Simulation summary

crystal; system; method; remark; Si 2p3/2 binding energy shift with respect to Si bound to 2 H and 2 I atoms in gaseous SiH2I2 [eV]; initial-state component of the Si 2p3/2 chemical shift with respect to silicon bonded to 2 hydrogen and 2 iodine atoms in gaseous SiH2I2 [eV]; electronic relaxation component of the Si 2p3/2 core-electron binding energy (CEBE) shift from Si coordinated by 2 H and 2 I in gas-phase SiH2I2 [eV]
Si0.5Ge0.5(100) passivated with OH on the Si end and H on the Ge end of every dimer, switching sides from one dimer to the next in the row; "Si atom (in H2ISi; bonded to 2 H and I, and to Ge of the surface) of reacted SiH2I2 (split into H2ISi (on Ge) and I (on Si)), coverage 0.82 per nm²"; r2SCAN ΔSCF on r2SCAN+rVV10 geometries; "not checked against measurements; one random arrangement of the alloy; other products may be lower"; -2.81; -0.91; -1.90